First-principles data

amorphous InGaZnO_x (In/Ga/Zn molar ratio 3/2/1), O atom (bonded to 2 In and 1 Ga; to 3 In and 1 Ga without the defect; 3.40 Å from the defect) at an O vacancy with one H 6.8 Å away (charge +1; as H on metal; the missing O was bonded to 2 In, 1 Ga and 1 Zn; the metals nearest to the vacant site are Zn at 1.9 Å, In at 1.9 Å, Ga at 2.3 Å, In at 2.5 Å and In at 3.4 Å)
functional: r2SCAN meta-GGA
remark: such values missed their lab check; a learned potential made the glass; includes a lasting rearrangement of the glass
C_Q(¹⁷O): 4.78 MHz
electric-field-gradient (EFG) asymmetry η: 0.29

amorphous In-Ga-Zn oxide (In:Ga:Zn = 2:3:1), O atom (bonded to 1 In and 2 Ga; to 2 In and 2 Ga without the defect; 2.67 Å from the defect) at interstitial H (charge +1; as a hydroxyl; nearest metals Ga at 2.5 Å, In at 2.6 Å, Zn at 2.7 Å, In at 2.8 Å and Ga at 2.8 Å)
functional: r2SCAN meta-GGA
remark: such values missed their lab check; a learned potential made the glass
C_Q(¹⁷O): 5.06 MHz
electric-field-gradient (EFG) asymmetry η: 0.38

amorphous In-Zn oxide (In:Zn = 2:1), O atom (bonded to 3 In and 1 Zn at 2.15 to 2.39 Å), defect-free, quenched sample 5
functional: HSE06 on r2SCAN geometries
remark: such values missed their lab check; a learned potential made the glass; the sign means little, as η is near 1
C_Q(¹⁷O): -2.79 MHz

amorphous In-Zn oxide (In:Zn = 1:1), O atom (bonded to 3 In and 1 Zn; 2.81 Å from the defect) at an O vacancy holding one H (charge +1; as H on metal; the missing O was bonded to 1 In and 3 Zn; nearest metals In at 1.8 Å, Zn at 2.1 Å, Zn at 2.3 Å, Zn at 3.1 Å and Zn at 3.3 Å)
functional: LAK on r2SCAN geometries
remark: such values missed their lab check; a learned potential made the glass; includes a lasting rearrangement of the glass
C_Q(¹⁷O): 2.37 MHz

amorphous InGaZnO_x (In/Ga/Zn molar ratio 3/1/1), O atom (bonded to 1 In, 1 Ga and 2 Zn; 3.28 Å from the defect) at an O vacancy (charge 0; the missing O was bonded to 2 In and 2 Zn; nearest metals In at 1.6 Å, In at 1.8 Å, Zn at 2.3 Å, Zn at 2.5 Å and Zn at 3.2 Å)
functional: r2SCAN meta-GGA
remark: such values missed their lab check; a learned potential made the glass; includes a lasting rearrangement of the glass
C_Q(¹⁷O): -2.08 MHz
electric-field-gradient (EFG) asymmetry η: 0.39

In-Ga-O in the amorphous phase (In:Ga at. ratio 1:5), O atom (bonded to 1 In and 3 Ga; to 3 Ga without the defect; 3.41 Å from the defect) at an O vacancy (charge +2; the missing O was bonded to 2 In and 2 Ga; nearest metals Ga at 1.7 Å, Ga at 2.2 Å, In at 2.5 Å, In at 2.9 Å and Ga at 3.1 Å)
functional: r2SCAN meta-GGA
remark: such values missed their lab check; a learned potential made the glass; includes a lasting rearrangement of the glass
C_Q(¹⁷O): 3.00 MHz
electric-field-gradient (EFG) asymmetry η: 0.53

amorphous InGaZnO_x (In/Ga/Zn molar ratio 5/1/6), O atom (bonded to 3 In and 1 Zn at 2.03 to 2.35 Å), defect-free, quenched sample 7
functional: HSE06 on r2SCAN geometries
remark: such values missed their lab check; a learned potential made the glass
C_Q(¹⁷O): -3.52 MHz

amorphous InGaZnO_x (In/Ga/Zn molar ratio 1/2/1), O atom (bonded to 2 Ga and 2 Zn; 2.84 Å from the defect) at an O vacancy holding one H (charge +1; as H on metal; the missing O was bonded to 1 In and 2 Ga; nearest metals Ga at 1.9 Å, In at 2.1 Å, Ga at 2.4 Å, Zn at 2.8 Å and In at 3.6 Å)
functional: LAK on r2SCAN geometries
remark: such values missed their lab check; a learned potential made the glass
C_Q(¹⁷O): -1.41 MHz

amorphous Ga2O3 (a-Ga2O3), O atom (bonded to 3 Ga; 3.88 Å from the defect) at an O vacancy holding two H (charge +2; as one H on metal and a hydroxyl; the missing O was bonded to 3 Ga; nearest metals Ga at 1.7 Å, Ga at 2.1 Å, Ga at 2.9 Å, Ga at 3.3 Å and Ga at 3.4 Å)
functional: LAK on r2SCAN geometries
remark: such values missed their lab check; a learned potential made the glass
C_Q(¹⁷O): 5.10 MHz

amorphous InGaZnO_x (In/Ga/Zn molar ratio 1/1/4), O atom (of a hydroxyl; neighbours Ga at 1.92 Å (which has 4 O), Zn at 2.11 Å (5 O), Zn at 2.19 Å (4 O); H at 0.987 Å; 0.99 Å from the defect) at interstitial H (charge -1; as a hydroxyl; nearest metals Ga at 2.5 Å, Zn at 2.6 Å, Zn at 2.6 Å, Zn at 2.9 Å and Ga at 2.9 Å)
functional: HSE06 on r2SCAN geometries
remark: such values missed their lab check; a learned potential made the glass; it may ionize in a larger cell; metals trap two of the electrons, and in HSE06 such forms are almost never as stable as charge +1
C_Q(¹⁷O): -5.18 MHz
electric-field-gradient (EFG) asymmetry η: 0.76

amorphous Ga-Zn oxide (Ga:Zn = 5:1), O atom (bonded to 2 Ga; 3.72 Å from the defect) at an O vacancy with one H 4.0 Å away (charge +1; as H on metal; the missing O was bonded to 3 Ga; the metals nearest to the vacant site are Ga at 1.7 Å, Ga at 2.1 Å, Ga at 2.4 Å, Ga at 3.0 Å and Ga at 3.4 Å)
functional: r2SCAN meta-GGA
remark: such values missed their lab check; a learned potential made the glass; includes a lasting rearrangement of the glass
C_Q(¹⁷O): -4.89 MHz
electric-field-gradient (EFG) asymmetry η: 0.76

amorphous InGaZnO_x (In/Ga/Zn molar ratio 2/1/3), O atom (bonded to 1 In and 3 Zn; 3.34 Å from the defect) at interstitial H (charge -1; as H on metal; nearest metals Zn at 1.7 Å, Zn at 1.7 Å, Zn at 2.5 Å, Zn at 2.7 Å and In at 3.0 Å)
functional: r2SCAN meta-GGA
remark: such values missed their lab check; a learned potential made the glass; usually not the lowest form at this charge; includes a lasting rearrangement of the glass
C_Q(¹⁷O): -2.95 MHz
electric-field-gradient (EFG) asymmetry η: 0.87

Ga-Zn-O in the amorphous phase (Ga:Zn at. ratio 2:1), O atom (bonded to 3 Ga; 2.75 Å from the defect) at an O vacancy (charge +2; the missing O was bonded to 2 Ga and 1 Zn; nearest metals Ga at 2.3 Å, Ga at 2.5 Å, Ga at 2.6 Å, Zn at 3.1 Å and Ga at 3.4 Å)
functional: HSE06 on r2SCAN geometries
remark: such values missed their lab check; a learned potential made the glass
C_Q(¹⁷O): 6.08 MHz

amorphous InGaZnO_x (In/Ga/Zn molar ratio 1/1/2), O atom (bonded to 2 In and 1 Ga; 3.13 Å from the defect) at an O vacancy with one H 2.4 Å away (charge -1; as H on metal; the missing O was bonded to 1 In, 1 Ga and 2 Zn; the metals nearest to the vacant site are Zn at 1.5 Å, Zn at 1.6 Å, In at 2.0 Å, Ga at 3.0 Å and Ga at 3.6 Å)
functional: LAK on r2SCAN geometries
remark: such values missed their lab check; a learned potential made the glass; it may ionize in a larger cell; metals trap two of the electrons, and in HSE06 such forms are almost never as stable as charge +1; includes a lasting rearrangement of the glass
C_Q(¹⁷O): 4.48 MHz

amorphous In-Zn oxide (In:Zn = 1:2), O atom (of a hydroxyl; neighbours In at 2.15 Å (which has 6 O), In at 2.16 Å (5 O); H at 1.005 Å; 1.01 Å from the defect) at interstitial H (charge +1; as a hydroxyl; nearest metals Zn at 2.2 Å, In at 2.5 Å, In at 2.7 Å, Zn at 2.8 Å and Zn at 2.9 Å)
functional: HSE06 on r2SCAN geometries
remark: such values missed their lab check; a learned potential made the glass
C_Q(¹⁷O): 5.34 MHz
electric-field-gradient (EFG) asymmetry η: 0.62

amorphous InGaZnO_x (In/Ga/Zn molar ratio 1/3/6), O atom (bonded to 3 Ga; to 3 Ga and 1 Zn without the defect; 2.34 Å from the defect) at an O vacancy (charge 0; the missing O was bonded to 1 Ga and 3 Zn; nearest metals Zn at 1.5 Å, Ga at 2.2 Å, Zn at 2.4 Å, Zn at 2.6 Å and Ga at 3.1 Å)
functional: r2SCAN meta-GGA
remark: such values missed their lab check; a learned potential made the glass; it may ionize in a larger cell
C_Q(¹⁷O): 5.86 MHz
electric-field-gradient (EFG) asymmetry η: 0.21

Ga-Zn-O in the amorphous phase (Ga:Zn at. ratio 1:1), O atom (bonded to 1 Ga and 2 Zn at 1.83 to 1.99 Å) (the lower in coupling of 2 such), defect-free, quenched sample 7
functional: HSE06 on r2SCAN geometries
remark: such values missed their lab check; a learned potential made the glass
C_Q(¹⁷O): -3.57 MHz

amorphous InGaZnO_x (In/Ga/Zn molar ratio 10/1/1), O atom (bonded to 4 In; 2.58 Å from the defect) at interstitial H (charge +1; as a hydroxyl; nearest metals In at 2.5 Å, In at 2.6 Å, In at 2.6 Å, In at 2.8 Å and In at 3.1 Å)
functional: r2SCAN meta-GGA
remark: such values missed their lab check; a learned potential made the glass; includes a lasting rearrangement of the glass
C_Q(¹⁷O): -2.31 MHz
electric-field-gradient (EFG) asymmetry η: 0.51

In-Ga-O in the amorphous phase (In:Ga at. ratio 3:1), O atom (bonded to 4 In; 3.57 Å from the defect) at interstitial H (charge -1; as a hydroxyl; nearest metals In at 2.5 Å, In at 2.5 Å, In at 2.6 Å, In at 2.8 Å and In at 3.2 Å)
functional: LAK on r2SCAN geometries
remark: such values missed their lab check; a learned potential made the glass; metals trap two of the electrons, and in HSE06 such forms are almost never as stable as charge +1; includes a lasting rearrangement of the glass
C_Q(¹⁷O): -1.03 MHz

In-Zn-O in the amorphous phase (In:Zn at. ratio 1:5), O atom (bonded to 4 Zn at 1.88 to 2.03 Å), defect-free, quenched sample 3
functional: r2SCAN meta-GGA
remark: such values missed their lab check; a learned potential made the glass; the sign means little, as η is near 1
C_Q(¹⁷O): -1.81 MHz
electric-field-gradient (EFG) asymmetry η: 0.98

amorphous InGaZnO_x (In/Ga/Zn molar ratio 1/4/1), O atom (bonded to 1 In and 2 Ga; 3.16 Å from the defect) at an O vacancy holding one H (charge +1; as H on metal; the missing O was bonded to 1 In, 1 Ga and 1 Zn; nearest metals Ga at 1.9 Å, In at 2.1 Å, Zn at 2.2 Å, Ga at 3.5 Å and Zn at 3.6 Å)
functional: r2SCAN meta-GGA
remark: such values missed their lab check; a learned potential made the glass
C_Q(¹⁷O): 4.82 MHz
electric-field-gradient (EFG) asymmetry η: 0.28

amorphous InGaZnO_x (In/Ga/Zn molar ratio 2/1/2), O atom (bonded to 2 In, 1 Ga and 1 Zn; 3.39 Å from the defect) at an O vacancy with one H 3.2 Å away (charge -1; as H on metal; the missing O was bonded to 1 In, 1 Ga and 2 Zn; the metals nearest to the vacant site are Ga at 1.5 Å, In at 1.9 Å, Zn at 2.2 Å, In at 3.0 Å and In at 3.6 Å)
functional: HSE06 on r2SCAN geometries
remark: such values missed their lab check; a learned potential made the glass; metals trap two of the electrons, and in HSE06 such forms are almost never as stable as charge +1
C_Q(¹⁷O): -1.75 MHz

amorphous In-Ga oxide (In:Ga = 1:2), O atom (bonded to 3 Ga at 1.78 to 2.03 Å), defect-free, quenched sample 8
functional: HSE06 on r2SCAN geometries
remark: such values missed their lab check; a learned potential made the glass
C_Q(¹⁷O): 5.47 MHz

In-Ga-O in the amorphous phase (In:Ga at. ratio 2:1), O atom (neighbours In at 2.10 Å (which has 6 O), In at 2.18 Å (6 O), In at 2.20 Å (4 O), In at 2.22 Å (6 O); 2.53 Å from the defect) at interstitial H (charge -1; as H on metal; nearest metals In at 1.8 Å, In at 2.3 Å, Ga at 2.5 Å, In at 3.2 Å and Ga at 3.5 Å)
functional: r2SCAN meta-GGA
remark: such values missed their lab check; a learned potential made the glass; usually not the lowest form at this charge
C_Q(¹⁷O): -1.67 MHz
electric-field-gradient (EFG) asymmetry η: 0.52